Calculated properties

## WMoSi6C8 in Amm2
r2SCAN+rVV10 results
remark: doubtful: it includes the strain energy of another functional's geometry
ΔE_mix vs. Fmm2 MoSi3C4 and Fmm2 WSi3C4: 25.49 meV/atom